Relaxed structures from a DFT study of interstitial He at the Si core of the basal 90° Shockley partial in SiC (P63mc)

They can include metastable forms and reference structures, such as a clean host or a free molecule. Learned potentials proposed many of the starting structures, and made any amorphous part.

The defect in the dipole's cell (C448HeSi448, charge +1, net moment 1 μB), relaxed in r2SCAN:
897
Lattice="19.5304 -20.1947 -1.4829 17.7455 20.1947 1.5496 0 0 12.3107" pbc="T T T"
C 7.01 -2.978 -0.083
Si 5.332 -2.253 -0.102
C 19.1 -17.969 -0.031
Si 20.901 -17.345 -0.033
C 20.982 -15.451 -0.009
C 15.688 -15.423 -0.011
Si 17.463 -14.799 -0.006
Si 22.775 -14.828 -0.002
C 17.498 -12.907 0.015
C 22.813 -12.922 0.024
Si 15.736 -12.274 0.017
Si 21.04 -12.287 0.023
Si 26.388 -12.316 0.047
C 10.427 -10.414 0.026
C 15.734 -10.396 0.036
C 21.049 -10.392 0.042
Si 13.961 -9.777 0.036
Si 19.27 -9.76 0.043
C 8.646 -7.95 0.007
Si 10.418 -7.355 0.04
C 31.814 -5.318 0.031
Si 6.933 -4.851 -0.031
C 33.737 -2.812 -0.003
C 28.191 -2.593 0.037
Si 31.972 -2.153 -0.016
C 26.397 -10.397 0.053
Si 24.617 -9.751 0.05
C 13.939 -7.899 0.054
C 19.246 -7.864 0.062
C 24.612 -7.832 0.065
C 29.973 -7.828 0.054
Si 15.694 -7.257 0.063
Si 21.017 -7.233 0.068
Si 26.396 -7.181 0.068
C 10.41 -5.507 0.064
C 15.642 -5.374 0.087
C 20.961 -5.34 0.089
C 26.379 -5.258 0.084
Si 12.137 -4.818 0.087
Si 17.389 -4.727 0.092
Si 22.726 -4.695 0.098
Si 28.202 -4.597 0.076
C 12.082 -2.933 0.134
C 17.276 -2.834 0.116
C 22.613 -2.799 0.125
Si 15.479 -2.218 0.126
Si 20.786 -2.187 0.119
Si 26.211 -2.073 0.139
C 20.574 -0.303 0.137
Si 18.766 0.324 0.129
Si 10.319 -2.407 0.158
C 15.256 -0.333 0.153
Si 13.426 0.279 0.2
Si 24.036 0.373 0.187
C 25.83 -0.218 0.292
C 9.896 -0.573 0.454
C 8.308 -0.558 1.102
C 29.626 -0.191 1.316
C 4.435 -2.875 1.449
Si 7.889 -2.391 1.443
C 2.929 -0.318 1.413
Si 4.758 0.293 1.366
Si 31.412 0.392 1.431
C 4.936 2.184 1.431
Si 6.777 2.767 1.439
Si 18.244 -17.331 1.51
C 23.655 -15.472 1.533
C 18.325 -15.441 1.53
Si 14.833 -14.773 1.53
Si 20.11 -14.812 1.534
Si 7.765 -7.348 1.54
C 7.778 -5.494 1.522
C 31.001 -2.76 1.537
Si 2.712 -2.213 1.452
Si 34.668 -2.186 1.53
Si 29.217 -2.048 1.515
C 34.868 -0.291 1.5
Si 36.68 0.334 1.506
C 31.586 2.277 1.504
Si 33.362 2.886 1.515
Si 28.165 3.029 1.524
C 6.819 4.676 1.495
C 28.178 4.872 1.544
Si 29.948 5.456 1.541
Si 10.429 10.434 1.545
C 15.799 12.31 1.532
C 21.099 12.284 1.535
Si 17.584 12.932 1.529
Si 22.87 12.889 1.537
Si 12.242 12.971 1.531
C 17.643 14.825 1.508
C 22.907 14.764 1.512
Si 14.101 15.483 1.506
Si 19.435 15.452 1.502
C 19.552 17.35 1.471
Si 17.81 17.996 1.473
C 14.855 -12.893 1.552
C 20.149 -12.913 1.557
C 25.487 -12.946 1.578
Si 13.091 -12.268 1.554
Si 18.382 -12.282 1.558
Si 23.711 -12.297 1.569
C 13.086 -10.404 1.571
C 18.386 -10.394 1.578
C 23.723 -10.39 1.585
Si 11.312 -9.804 1.568
Si 16.612 -9.764 1.579
Si 21.94 -9.756 1.585
Si 27.29 -9.751 1.595
C 11.3 -7.944 1.579
C 16.585 -7.875 1.598
C 21.925 -7.851 1.603
C 27.295 -7.822 1.603
Si 13.052 -7.296 1.595
Si 18.349 -7.243 1.604
Si 23.703 -7.213 1.607
Si 29.082 -7.185 1.595
C 13.017 -5.423 1.621
C 18.291 -5.355 1.627
C 23.66 -5.311 1.628
C 29.103 -5.25 1.595
Si 9.54 -4.916 1.604
Si 14.749 -4.751 1.631
Si 20.048 -4.714 1.633
Si 25.44 -4.653 1.63
Si 30.931 -4.665 1.57
C 10.509 2.085 1.65
C 21.248 2.23 1.646
C 26.429 2.394 1.632
Si 12.303 2.769 1.649
Si 17.699 2.838 1.641
Si 22.982 2.882 1.641
C 12.237 4.672 1.606
C 17.614 4.726 1.613
C 22.92 4.763 1.611
Si 8.626 5.286 1.562
Si 14.02 5.331 1.605
Si 19.377 5.367 1.608
Si 24.661 5.436 1.596
C 8.635 7.218 1.557
C 13.991 7.239 1.58
C 19.339 7.258 1.585
C 24.642 7.302 1.58
C 29.953 7.322 1.562
Si 12.203 7.862 1.571
Si 17.557 7.88 1.58
Si 22.867 7.897 1.581
Si 28.179 7.926 1.565
C 12.206 9.777 1.552
C 17.55 9.771 1.559
C 22.855 9.767 1.564
Si 15.776 10.407 1.553
Si 21.087 10.398 1.558
Si 26.396 10.383 1.568
C 9.556 -3.086 1.668
C 14.65 -2.859 1.663
C 19.931 -2.82 1.656
C 25.343 -2.749 1.67
Si 12.866 -2.259 1.683
Si 18.122 -2.201 1.657
Si 23.478 -2.161 1.667
C 17.921 -0.316 1.671
C 23.215 -0.28 1.714
Si 16.105 0.31 1.684
Si 21.412 0.34 1.679
C 15.938 2.202 1.652
C 12.577 -0.377 1.765
Si 10.704 0.186 1.893
Si 26.613 0.551 1.854
Si 7.491 0.207 2.749
Si 28.819 0.56 2.789
C 5.618 -0.359 2.877
C 19.1 -17.969 3.046
Si 20.901 -17.345 3.045
Si 6.933 -4.851 3.046
C 7.01 -2.978 2.995
Si 5.332 -2.253 2.975
C 32.208 -0.262 2.997
Si 2.072 0.321 2.961
Si 34.028 0.353 3.034
C 7.684 2.105 2.969
C 2.239 2.213 2.984
C 29.007 2.396 3.044
Si 4.055 2.826 2.978
Si 30.767 2.951 3.044
Si 5.929 5.331 3.035
C 14.976 14.842 3.049
C 20.288 14.808 3.046
Si 22.069 15.423 3.042
Si 16.779 15.465 3.043
C 16.892 17.364 3.018
C 20.982 -15.451 3.069
C 15.685 -15.423 3.067
Si 17.462 -14.799 3.072
Si 22.775 -14.827 3.075
C 17.497 -12.907 3.093
C 22.813 -12.922 3.102
Si 15.735 -12.274 3.094
Si 21.04 -12.287 3.1
Si 26.388 -12.317 3.125
C 10.427 -10.414 3.104
C 15.734 -10.396 3.113
C 21.05 -10.391 3.119
C 26.397 -10.398 3.131
Si 13.961 -9.777 3.113
Si 19.27 -9.76 3.12
Si 24.617 -9.751 3.128
C 8.646 -7.95 3.085
C 13.939 -7.899 3.131
C 19.248 -7.863 3.14
C 24.614 -7.832 3.143
C 29.975 -7.832 3.133
Si 10.418 -7.355 3.117
Si 15.694 -7.258 3.14
Si 21.019 -7.232 3.145
Si 26.397 -7.184 3.144
C 10.41 -5.507 3.141
C 31.815 -5.317 3.11
Si 28.178 -4.588 3.12
C 33.731 -2.809 3.076
C 28.166 -2.609 3.084
Si 31.963 -2.155 3.062
C 34.199 2.241 3.055
Si 9.544 2.692 3.141
C 9.527 4.626 3.12
C 25.546 4.833 3.138
C 30.81 4.819 3.076
Si 11.319 5.295 3.135
Si 16.708 5.354 3.146
Si 22.028 5.385 3.146
Si 27.3 5.471 3.093
C 11.31 7.219 3.112
C 16.671 7.252 3.122
C 21.995 7.269 3.123
C 27.294 7.328 3.103
Si 9.53 7.863 3.096
Si 14.884 7.872 3.116
Si 20.218 7.885 3.12
Si 25.518 7.916 3.115
C 9.536 9.786 3.085
C 14.882 9.772 3.095
C 20.207 9.768 3.1
C 25.51 9.774 3.108
Si 13.105 10.414 3.089
Si 18.437 10.404 3.094
Si 23.736 10.388 3.1
C 13.127 12.328 3.072
C 18.457 12.3 3.072
C 23.738 12.26 3.081
Si 14.92 12.943 3.068
Si 20.233 12.919 3.07
C 15.641 -5.374 3.165
C 20.965 -5.339 3.166
C 26.382 -5.259 3.158
Si 12.136 -4.818 3.164
Si 17.388 -4.727 3.17
Si 22.733 -4.695 3.173
C 12.082 -2.933 3.212
C 17.275 -2.835 3.194
C 22.619 -2.799 3.204
Si 10.319 -2.407 3.236
Si 15.478 -2.218 3.204
Si 20.789 -2.188 3.198
Si 26.225 -2.092 3.204
C 15.255 -0.333 3.232
C 20.58 -0.303 3.217
Si 18.768 0.324 3.208
C 13.245 2.171 3.201
C 18.606 2.215 3.184
C 23.868 2.263 3.188
Si 15.018 2.818 3.185
Si 20.355 2.853 3.18
Si 25.566 2.978 3.162
C 14.935 4.71 3.15
C 20.276 4.738 3.152
Si 13.426 0.279 3.277
Si 24.032 0.376 3.259
C 25.842 -0.224 3.355
C 9.896 -0.573 3.532
C 8.308 -0.558 4.179
C 29.531 -0.193 4.402
Si 4.758 0.293 4.444
C 4.436 -2.875 4.526
Si 7.889 -2.391 4.521
Si 2.713 -2.213 4.53
C 2.929 -0.318 4.491
Si 31.402 0.406 4.52
C 4.937 2.184 4.508
Si 6.777 2.767 4.517
C 19.553 17.35 4.549
C 18.003 19.892 4.525
Si 18.245 -17.331 4.587
C 23.655 -15.472 4.61
C 18.326 -15.441 4.607
Si 14.834 -14.773 4.61
Si 20.11 -14.811 4.611
C 14.854 -12.893 4.63
C 20.149 -12.913 4.634
Si 13.09 -12.268 4.632
Si 18.382 -12.282 4.636
Si 23.711 -12.297 4.646
C 13.086 -10.404 4.648
Si 11.311 -9.804 4.646
Si 7.765 -7.348 4.617
C 7.778 -5.494 4.6
Si 30.923 -4.664 4.643
C 30.988 -2.753 4.612
Si 34.669 -2.186 4.606
Si 29.188 -2.076 4.589
C 34.872 -0.291 4.572
Si 36.682 0.334 4.581
C 31.575 2.282 4.584
Si 33.361 2.888 4.594
Si 28.172 3.025 4.6
C 6.819 4.676 4.573
C 28.178 4.866 4.623
Si 8.626 5.286 4.64
Si 29.948 5.455 4.619
C 8.635 7.218 4.634
C 29.952 7.321 4.64
Si 12.204 7.862 4.649
Si 28.179 7.926 4.643
C 12.207 9.776 4.63
C 17.55 9.771 4.636
C 22.856 9.767 4.642
Si 10.43 10.432 4.624
Si 15.776 10.407 4.63
Si 21.087 10.398 4.635
Si 26.396 10.383 4.645
C 15.8 12.31 4.61
C 21.099 12.284 4.613
Si 17.584 12.932 4.607
Si 22.87 12.889 4.614
Si 12.243 12.97 4.609
C 17.644 14.825 4.585
C 22.907 14.764 4.59
Si 14.101 15.484 4.584
Si 19.435 15.452 4.58
Si 17.81 17.996 4.55
C 25.487 -12.946 4.656
C 18.386 -10.394 4.655
C 23.723 -10.39 4.662
Si 16.612 -9.763 4.656
Si 21.94 -9.756 4.662
Si 27.29 -9.752 4.673
C 11.3 -7.944 4.657
C 16.586 -7.875 4.676
C 21.926 -7.851 4.681
C 27.295 -7.822 4.679
Si 13.051 -7.296 4.672
Si 18.349 -7.243 4.682
Si 23.705 -7.213 4.685
Si 29.08 -7.181 4.668
C 13.017 -5.423 4.699
C 18.292 -5.355 4.704
C 23.664 -5.31 4.705
C 29.093 -5.242 4.656
Si 9.54 -4.916 4.681
Si 14.749 -4.751 4.708
Si 20.049 -4.715 4.709
Si 25.444 -4.652 4.707
C 9.556 -3.086 4.746
C 14.649 -2.859 4.74
C 19.931 -2.821 4.733
C 25.356 -2.746 4.745
Si 18.121 -2.202 4.734
Si 23.487 -2.162 4.745
C 17.921 -0.316 4.748
C 10.509 2.085 4.728
C 15.938 2.202 4.729
C 21.253 2.23 4.724
C 26.437 2.385 4.71
Si 12.303 2.769 4.727
Si 17.7 2.838 4.719
Si 22.985 2.883 4.72
C 12.236 4.672 4.683
C 17.615 4.726 4.69
C 22.922 4.763 4.689
Si 14.02 5.331 4.683
Si 19.377 5.367 4.686
Si 24.662 5.435 4.675
C 13.992 7.239 4.658
C 19.339 7.258 4.662
C 24.643 7.301 4.657
Si 17.557 7.88 4.658
Si 22.867 7.897 4.658
Si 12.865 -2.259 4.761
C 12.576 -0.377 4.843
C 23.236 -0.278 4.796
Si 16.105 0.31 4.761
Si 21.419 0.341 4.759
Si 26.558 0.558 4.895
Si 10.704 0.186 4.971
Si 7.491 0.207 5.826
C 5.618 -0.359 5.954
Si 2.073 0.322 6.038
Si 28.901 0.571 5.955
C 7.684 2.105 6.046
C 19.1 -17.969 6.123
Si 20.901 -17.345 6.122
C 20.982 -15.451 6.146
C 15.687 -15.422 6.145
Si 17.463 -14.799 6.15
Si 6.933 -4.851 6.124
C 7.01 -2.978 6.072
Si 5.332 -2.253 6.053
Si 31.965 -2.154 6.137
C 32.22 -0.261 6.063
Si 34.035 0.353 6.104
C 2.239 2.213 6.061
C 34.2 2.241 6.13
C 28.998 2.397 6.133
Si 4.055 2.826 6.055
Si 30.773 2.954 6.134
Si 5.929 5.331 6.113
C 13.128 12.327 6.149
C 18.457 12.3 6.149
Si 14.921 12.943 6.145
Si 20.234 12.919 6.148
C 14.977 14.842 6.125
C 20.288 14.808 6.124
Si 22.07 15.423 6.12
Si 16.78 15.465 6.12
C 16.893 17.364 6.095
Si 22.776 -14.827 6.153
C 17.497 -12.907 6.171
C 22.813 -12.922 6.179
Si 15.736 -12.273 6.173
Si 21.04 -12.287 6.178
Si 26.388 -12.317 6.202
C 10.427 -10.414 6.182
C 15.734 -10.396 6.191
C 21.05 -10.391 6.197
C 26.397 -10.399 6.208
Si 13.961 -9.777 6.191
Si 19.27 -9.76 6.198
Si 24.617 -9.751 6.206
C 8.646 -7.95 6.162
C 13.939 -7.899 6.209
C 19.248 -7.863 6.217
C 24.614 -7.832 6.221
C 29.975 -7.832 6.206
Si 10.418 -7.355 6.195
Si 15.694 -7.258 6.218
Si 21.019 -7.232 6.222
Si 26.398 -7.185 6.222
C 10.41 -5.507 6.219
C 15.641 -5.374 6.242
C 20.965 -5.339 6.243
C 26.383 -5.26 6.234
C 31.815 -5.317 6.182
Si 12.136 -4.818 6.242
Si 17.388 -4.727 6.247
Si 22.733 -4.696 6.249
Si 28.182 -4.593 6.19
C 33.732 -2.809 6.15
C 28.175 -2.618 6.163
Si 9.544 2.692 6.218
C 9.527 4.626 6.198
C 14.935 4.71 6.228
C 20.276 4.738 6.229
C 25.549 4.831 6.213
C 30.808 4.819 6.156
Si 11.32 5.295 6.212
Si 16.708 5.354 6.224
Si 22.028 5.385 6.224
Si 27.302 5.472 6.173
C 11.31 7.219 6.19
C 16.671 7.252 6.2
C 21.995 7.268 6.201
C 27.295 7.328 6.18
Si 9.53 7.862 6.174
Si 14.884 7.872 6.194
Si 20.218 7.885 6.198
Si 25.519 7.916 6.192
C 9.536 9.785 6.162
C 14.882 9.772 6.173
C 20.207 9.768 6.177
C 25.51 9.774 6.185
Si 13.105 10.414 6.166
Si 18.437 10.404 6.171
Si 23.736 10.388 6.178
C 23.738 12.26 6.158
C 12.082 -2.933 6.29
C 17.275 -2.835 6.271
C 22.619 -2.8 6.277
Si 10.318 -2.407 6.314
Si 15.478 -2.218 6.281
Si 20.789 -2.189 6.273
Si 26.248 -2.099 6.282
C 15.255 -0.333 6.309
C 20.582 -0.304 6.292
Si 18.769 0.324 6.284
Si 24.058 0.386 6.34
C 13.245 2.171 6.278
C 18.607 2.215 6.261
C 23.875 2.265 6.266
Si 15.018 2.818 6.263
Si 20.356 2.854 6.257
Si 25.574 2.977 6.261
C 25.929 -0.217 6.445
Si 13.426 0.279 6.355
C 9.896 -0.573 6.609
C 8.308 -0.558 7.257
C 29.623 -0.196 7.485
Si 4.758 0.293 7.521
C 4.436 -2.875 7.604
Si 7.889 -2.39 7.598
Si 2.712 -2.213 7.607
C 2.929 -0.318 7.568
C 34.874 -0.291 7.647
Si 31.427 0.395 7.601
C 4.937 2.184 7.586
Si 6.777 2.767 7.595
C 19.553 17.35 7.626
Si 17.811 17.996 7.627
C 18.003 19.892 7.601
Si 18.247 -17.331 7.665
C 23.655 -15.471 7.688
C 18.327 -15.44 7.685
Si 14.834 -14.772 7.688
Si 20.11 -14.812 7.689
C 14.856 -12.892 7.708
C 20.149 -12.913 7.712
C 25.487 -12.946 7.734
Si 13.091 -12.268 7.71
Si 18.382 -12.282 7.713
Si 23.711 -12.297 7.724
C 13.086 -10.404 7.726
C 18.386 -10.394 7.732
C 23.723 -10.391 7.74
Si 11.312 -9.803 7.724
Si 16.612 -9.763 7.734
Si 21.94 -9.756 7.74
C 11.3 -7.944 7.734
Si 7.765 -7.348 7.695
Si 13.052 -7.296 7.75
Si 29.083 -7.187 7.743
C 7.778 -5.494 7.678
C 29.105 -5.252 7.719
Si 30.932 -4.666 7.718
C 31.002 -2.76 7.689
Si 34.67 -2.186 7.683
Si 29.216 -2.062 7.662
Si 36.683 0.334 7.658
C 31.585 2.279 7.662
Si 33.364 2.887 7.674
Si 28.164 3.033 7.702
C 6.819 4.676 7.651
C 28.179 4.873 7.703
Si 8.626 5.285 7.718
Si 29.948 5.458 7.702
C 8.635 7.218 7.712
C 13.992 7.239 7.736
C 19.339 7.258 7.74
C 24.643 7.301 7.734
C 29.953 7.323 7.718
Si 12.204 7.862 7.727
Si 17.557 7.88 7.735
Si 22.867 7.897 7.736
Si 28.179 7.926 7.722
C 12.207 9.776 7.708
C 17.55 9.771 7.714
C 22.856 9.767 7.719
Si 10.43 10.432 7.7
Si 15.776 10.407 7.708
Si 21.087 10.398 7.713
Si 26.396 10.383 7.723
C 15.8 12.31 7.687
C 21.099 12.284 7.691
Si 17.585 12.932 7.684
Si 22.87 12.889 7.692
Si 12.243 12.97 7.684
C 17.644 14.825 7.663
C 22.907 14.764 7.668
Si 14.102 15.484 7.66
Si 19.435 15.452 7.657
Si 27.29 -9.752 7.75
C 16.585 -7.875 7.753
C 21.925 -7.851 7.758
C 27.296 -7.823 7.756
Si 18.349 -7.243 7.759
Si 23.703 -7.213 7.763
C 13.017 -5.423 7.777
C 18.291 -5.355 7.781
C 23.661 -5.31 7.781
Si 9.54 -4.916 7.759
Si 14.749 -4.751 7.786
Si 20.048 -4.715 7.786
Si 25.442 -4.654 7.782
C 9.556 -3.086 7.824
C 14.65 -2.859 7.818
C 19.931 -2.821 7.809
C 25.35 -2.745 7.81
Si 12.865 -2.26 7.838
Si 18.122 -2.202 7.81
Si 23.486 -2.163 7.817
C 17.921 -0.316 7.824
Si 16.105 0.309 7.838
Si 21.423 0.342 7.829
C 10.509 2.085 7.805
C 15.938 2.202 7.806
C 21.253 2.23 7.799
C 26.434 2.392 7.801
Si 12.303 2.769 7.804
Si 17.7 2.838 7.796
Si 22.986 2.882 7.802
C 12.236 4.672 7.761
C 17.615 4.726 7.767
C 22.922 4.762 7.765
Si 14.02 5.331 7.76
Si 19.377 5.367 7.763
Si 24.662 5.435 7.753
C 12.576 -0.377 7.921
C 23.245 -0.279 7.863
Si 10.704 0.186 8.049
Si 26.64 0.556 8.059
Si 7.491 0.207 8.904
C 5.618 -0.359 9.032
Si 28.841 0.555 8.996
Si 5.332 -2.253 9.131
C 32.239 -0.263 9.145
Si 2.072 0.322 9.116
C 7.684 2.105 9.124
C 2.239 2.213 9.139
Si 4.055 2.826 9.133
C 19.102 -17.969 9.201
Si 20.901 -17.345 9.2
C 20.982 -15.451 9.224
C 15.689 -15.423 9.222
Si 17.464 -14.799 9.227
Si 22.776 -14.827 9.231
C 17.498 -12.907 9.248
C 8.646 -7.95 9.24
Si 6.933 -4.851 9.202
Si 28.199 -4.602 9.235
C 7.01 -2.978 9.15
C 33.738 -2.812 9.229
C 28.189 -2.594 9.214
Si 31.973 -2.154 9.216
Si 34.04 0.351 9.184
C 34.205 2.24 9.208
C 29.013 2.399 9.209
Si 30.771 2.951 9.212
C 30.812 4.82 9.233
Si 5.929 5.331 9.191
C 9.536 9.786 9.24
Si 13.105 10.414 9.244
Si 18.437 10.404 9.249
C 13.127 12.328 9.226
C 18.457 12.3 9.227
C 23.738 12.26 9.236
Si 14.92 12.943 9.223
Si 20.233 12.919 9.225
C 14.976 14.841 9.202
C 20.288 14.808 9.201
Si 22.069 15.423 9.198
Si 16.779 15.465 9.198
C 16.894 17.364 9.171
C 22.813 -12.922 9.257
Si 15.736 -12.273 9.25
Si 21.04 -12.287 9.255
Si 26.388 -12.317 9.28
C 10.427 -10.414 9.259
C 15.734 -10.395 9.268
C 21.049 -10.392 9.274
C 26.397 -10.398 9.286
Si 13.962 -9.776 9.269
Si 19.27 -9.76 9.275
Si 24.617 -9.751 9.283
C 13.939 -7.899 9.287
C 19.247 -7.864 9.295
C 24.611 -7.834 9.298
C 29.973 -7.828 9.286
Si 10.418 -7.355 9.273
Si 15.694 -7.257 9.295
Si 21.018 -7.233 9.3
Si 26.395 -7.183 9.297
C 10.41 -5.507 9.297
C 15.642 -5.374 9.32
C 20.962 -5.34 9.32
C 26.377 -5.264 9.304
C 31.815 -5.318 9.262
Si 12.137 -4.818 9.32
Si 17.388 -4.727 9.325
Si 22.727 -4.695 9.324
C 17.275 -2.835 9.348
Si 20.789 -2.188 9.349
C 18.606 2.216 9.338
C 23.866 2.263 9.346
Si 9.544 2.692 9.296
Si 15.018 2.818 9.34
Si 20.355 2.853 9.334
Si 25.566 2.977 9.337
C 9.527 4.626 9.275
C 14.935 4.71 9.305
C 20.276 4.738 9.306
C 25.545 4.834 9.293
Si 11.319 5.295 9.29
Si 16.708 5.354 9.301
Si 22.028 5.385 9.301
Si 27.299 5.473 9.253
C 11.31 7.219 9.268
C 16.671 7.252 9.277
C 21.995 7.269 9.278
C 27.294 7.329 9.259
Si 9.53 7.862 9.252
Si 14.884 7.872 9.271
Si 20.218 7.885 9.275
Si 25.518 7.917 9.27
C 14.882 9.772 9.25
C 20.207 9.768 9.255
C 25.51 9.775 9.263
Si 23.736 10.388 9.256
C 12.082 -2.933 9.367
C 22.617 -2.798 9.352
Si 10.319 -2.407 9.391
Si 15.479 -2.218 9.359
Si 26.207 -2.068 9.351
C 15.255 -0.333 9.386
C 20.584 -0.303 9.365
Si 13.426 0.279 9.432
Si 18.77 0.324 9.359
Si 24.045 0.375 9.428
C 13.245 2.171 9.356
C 25.838 -0.216 9.53
C 9.896 -0.573 9.687
C 8.308 -0.558 10.335
C 2.928 -0.318 10.647
C 29.629 -0.193 10.553
Si 4.758 0.293 10.599
Si 18.246 -17.331 10.743
C 4.435 -2.875 10.682
Si 7.889 -2.391 10.676
Si 2.712 -2.213 10.685
Si 29.225 -2.052 10.74
C 34.878 -0.291 10.728
Si 36.684 0.334 10.737
Si 31.418 0.389 10.671
C 4.936 2.184 10.664
C 31.588 2.276 10.739
Si 6.777 2.767 10.672
C 6.819 4.676 10.728
C 17.644 14.825 10.74
C 22.907 14.764 10.746
Si 14.102 15.483 10.738
Si 19.435 15.452 10.735
C 19.553 17.35 10.704
Si 17.81 17.996 10.705
C 18.003 19.892 10.679
C 23.655 -15.472 10.766
C 18.327 -15.441 10.763
Si 14.834 -14.773 10.764
Si 20.11 -14.812 10.767
C 14.855 -12.893 10.785
C 20.149 -12.913 10.79
C 25.486 -12.946 10.811
Si 13.091 -12.268 10.787
Si 18.382 -12.282 10.791
Si 23.711 -12.297 10.802
C 13.086 -10.404 10.803
C 18.386 -10.394 10.81
C 23.722 -10.391 10.818
Si 11.312 -9.804 10.801
Si 16.612 -9.763 10.812
Si 21.939 -9.758 10.818
Si 27.29 -9.749 10.828
C 11.3 -7.944 10.812
C 16.585 -7.874 10.831
C 21.921 -7.855 10.836
C 27.294 -7.818 10.834
Si 7.765 -7.348 10.773
Si 13.052 -7.296 10.828
Si 18.349 -7.243 10.837
Si 23.698 -7.22 10.84
Si 29.08 -7.174 10.824
C 7.778 -5.494 10.755
C 29.096 -5.237 10.812
Si 9.54 -4.916 10.837
Si 30.927 -4.665 10.799
He 27.242 -3.685 10.807
C 31.007 -2.76 10.767
Si 34.671 -2.186 10.762
Si 33.364 2.885 10.75
Si 28.166 3.027 10.768
C 12.237 4.672 10.839
C 17.615 4.726 10.845
C 22.92 4.763 10.844
C 28.178 4.871 10.779
Si 8.626 5.286 10.796
Si 14.02 5.331 10.838
Si 19.377 5.367 10.841
Si 24.66 5.437 10.83
Si 29.948 5.456 10.777
C 8.635 7.218 10.79
C 13.991 7.239 10.813
C 19.339 7.258 10.817
C 24.642 7.303 10.812
C 29.953 7.322 10.796
Si 12.203 7.862 10.804
Si 17.557 7.88 10.813
Si 22.867 7.898 10.814
Si 28.179 7.926 10.799
C 12.206 9.777 10.785
C 17.55 9.771 10.792
C 22.855 9.768 10.797
Si 10.429 10.434 10.779
Si 15.776 10.407 10.786
Si 21.087 10.398 10.791
Si 26.395 10.383 10.801
C 15.799 12.31 10.765
C 21.098 12.284 10.769
Si 17.584 12.932 10.762
Si 22.87 12.889 10.77
Si 12.243 12.971 10.763
C 13.017 -5.423 10.854
C 18.291 -5.355 10.859
C 23.643 -5.32 10.86
Si 14.75 -4.751 10.864
Si 20.048 -4.714 10.864
Si 25.404 -4.666 10.862
C 9.556 -3.086 10.901
C 14.65 -2.859 10.896
C 19.932 -2.82 10.886
C 25.318 -2.74 10.897
Si 12.866 -2.259 10.916
Si 18.122 -2.201 10.888
Si 23.472 -2.154 10.9
C 17.922 -0.316 10.901
C 23.212 -0.275 10.947
Si 16.105 0.31 10.915
Si 21.413 0.342 10.912
C 10.509 2.085 10.883
C 15.938 2.202 10.884
C 21.247 2.231 10.878
C 26.431 2.39 10.872
Si 12.303 2.769 10.882
Si 17.699 2.838 10.873
Si 22.981 2.881 10.878
C 12.577 -0.377 10.998
Si 10.704 0.186 11.127
Si 26.622 0.545 11.114
Si 7.491 0.207 11.982
C 5.618 -0.359 12.11
Si 28.833 0.548 12.051
C 32.237 -0.263 12.222
Si 2.071 0.322 12.195
C 7.684 2.105 12.202
C 2.238 2.213 12.217
Si 4.055 2.826 12.211
Si 34.037 0.351 12.262
C 34.205 2.24 12.286
C 29.009 2.395 12.282
Si 30.769 2.948 12.283
C 30.811 4.818 12.31
Si 5.929 5.331 12.269
Si 27.298 5.472 12.327
C 11.31 7.22 12.345
C 27.294 7.329 12.336
Si 9.529 7.863 12.329
Si 14.884 7.872 12.349
Si 25.518 7.917 12.347
C 9.536 9.787 12.318
C 14.882 9.772 12.328
C 20.206 9.768 12.333
C 25.51 9.775 12.341
Si 13.105 10.415 12.322
Si 18.437 10.404 12.327
Si 23.736 10.388 12.333
C 13.126 12.328 12.305
C 18.456 12.3 12.305
C 23.738 12.26 12.314
Si 14.92 12.943 12.301
Si 20.233 12.919 12.303
C 14.976 14.841 12.281
C 20.288 14.808 12.279
Si 22.069 15.423 12.275
Si 16.779 15.465 12.276
C 16.895 17.363 12.25
C 13.245 2.171 12.434
C 18.604 2.216 12.417
C 23.864 2.263 12.422
Si 9.544 2.692 12.374
Si 15.018 2.818 12.418
Si 20.353 2.854 12.412
Si 25.564 2.977 12.404
C 9.527 4.626 12.353
C 14.935 4.71 12.383
C 20.275 4.738 12.385
C 25.544 4.835 12.369
Si 11.319 5.296 12.368
Si 16.708 5.354 12.379
Si 22.027 5.385 12.378
C 16.671 7.252 12.355
C 21.995 7.269 12.356
Si 20.218 7.885 12.353
C 18.001 19.892 13.759
